{"compound": "orthorhombic ordered Sn₀.₂₅Si₀.₇₅", "space_group": "Pmn2₁, orthorhombic", "system": "applied [010]–[100] shear of +5.4%", "method": "DFT-r2SCAN", "E(ε) − E(0) [meV atom⁻¹]": 8.433, "tangential stress [GPa]": 2.143}